First-principles data

We ran r2SCAN+rVV10 on the (101) face of Sc<sub>4</sub>MgIn<sub>3</sub> [I4/mmm] and found that its surface formation energy is 1.28 J m-2.
When the (001) face of Hf<sub>3</sub>AlO [Cmcm] is calculated with GGA-PBEsol, the surface formation energy is 2.00 J m-2.
We ran r2SCAN+rVV10 on the (11-26) face of GaAlSb<sub>2</sub> [R3m] and found that its surface formation energy is 0.81 J m-2.
We ran r²SCAN on the (110) surface of LiMg2Ag2 [Cmcm] and found that its surface formation energy is 0.81 J m-2.